Calculated properties

## gamma-Nb4N3 [I4/mmm], hafnium dopant on a niobium site (5-fold site), 1 out of 20
DFT (r2SCAN) results
unit cell dimension a: 4.403 Å
c-axis lattice parameter: 8.634 Å
average distance from the impurity site to the 5 nearest atoms: 2.196 Å
ΔV_atom/V_atom: 0.541 %

## MoNi2Al [P4/mmm], Ti substituting for Mo, 1 in 8
DFT (r2SCAN) results
unit cell dimension a: 2.699 Å
c-axis lattice parameter: 6.751 Å
average distance from the impurity site to the 12 nearest atoms: 2.685 Å
ΔV_atom/V_atom: 0.120 %

## TiTaW4 [Cmmm], scandium dopant on a titanium site, 1 out of 6
DFT (r2SCAN) results
unit cell dimension a: 4.494 Å
b lattice parameter: 9.687 Å
c-axis lattice parameter: 4.495 Å
average distance from the impurity site to the 8 nearest atoms: 2.833 Å
ΔV_atom/V_atom: 0.651 %

## spinel zinc gallate, nickel dopant on a zinc site, 1 out of 4
DFT (r2SCAN) results
unit cell dimension a: 8.326 Å
average distance from the impurity site to the 4 nearest atoms: 1.963 Å
ΔV_atom/V_atom: -0.086 %

## TiNiCu4Al2 [Pmmm]
DFT (r2SCAN) results
unit cell dimension a: 3.442 Å
b lattice parameter: 5.338 Å
c-axis lattice parameter: 5.526 Å

## radium telluride [Fm-3m]
hybrid DFT (HSE06) results
unit cell dimension a: 7.240 Å
ρ_calc: 6.190 g cm⁻³
average nearest-neighbor distance: 3.620 Å
mean separation ⟨d⟩ between radium and its 6 closest neighbors: 3.620 Å

## Fe9PtNi2 [P4/mmm]
DFT (PBEsol) results
unit cell dimension a: 3.893 Å
c-axis lattice parameter: 9.160 Å

## Cs5HF4 [I4/m]
hybrid DFT (HSE06) results
unit cell dimension a: 9.672 Å
c-axis lattice parameter: 6.119 Å
ρ_calc: 4.301 g cm⁻³
average nearest-neighbor distance: 3.015 Å
separation of the closest pair of atoms: 3.004 Å

## HgZnTe2 [P2], In substituting for Hg (site 1 of 2), 1 in 6
DFT (r2SCAN) results
unit cell dimension a: 6.409 Å
b lattice parameter: 6.383 Å
c-axis lattice parameter: 9.988 Å
average distance from the impurity site to the 4 nearest atoms: 2.909 Å
ΔV_atom/V_atom: 1.482 %

## Co7Pt [Immm]
DFT (r2SCAN) results
unit cell dimension a: 5.075 Å
b lattice parameter: 5.079 Å
c-axis lattice parameter: 7.188 Å
ρ_calc: 10.89 g cm⁻³
average nearest-neighbor distance: 2.537 Å
mean separation ⟨d⟩ between platinum and its 12 closest neighbors: 2.539 Å

## K2SCl6 [C2/m]
DFT (r2SCAN) results
unit cell dimension a: 11.91 Å
b lattice parameter: 6.876 Å
c-axis lattice parameter: 6.876 Å
ρ_calc: 2.333 g cm⁻³
average nearest-neighbor distance: 2.568 Å
lattice angle β of the conventional cell: 125.3 °

## D019 Fe3Ge [P63/mmc], Cu substituting for Ge, 1 in 6
DFT (r2SCAN) results
unit cell dimension a: 5.168 Å
c-axis lattice parameter: 4.211 Å
average distance from the impurity site to the 12 nearest atoms: 2.576 Å
ΔV_atom/V_atom: -0.524 %